| Crystal | Case | Functional | Remark | Ground-state QTAIM charge of Hf [e] | net Bader charge of the core-ionized hafnium atom, core-hole charge included [e] |
|---|---|---|---|---|---|
| surface-hydroxylated m-HfO2(-111) (2.3 OH_t and 2.3 OH_br per nm²) | surface Hf atom (bonded to 5 O, and to Cl of the adsorbate; 1.6 Å below the adsorbate-free surface's top heavy atom) beside intact adsorbed WCl6, 0.76 nm⁻² coverage | r2SCAN on r2SCAN+rVV10 geometries | at best metastable, as a reacted form is lower; a bond of the surface opens | 2.59 | 2.72 |